Simulation summary

tetragonal CrMnPt$_6$ [P4/mmm, no. 123] was studied in LDA, where its total magnetic moment per atom equals 0.8 μB per atom.